DFT results

Task: estimate the r²SCAN+SOC result for BaCa₂Te₃ [P-3m1].
Answer: intrinsic Seebeck coefficient at 900 K with DOS scattering -26 uV/K

Q: What does HSE06+SOC give for SrMg₃Si₂ [C2/m]?
A: The intrinsic Seebeck coefficient at room temperature with DOS scattering is -5 uV/K and the intrinsic Seebeck coefficient at 900 K with DOS scattering is 9 uV/K.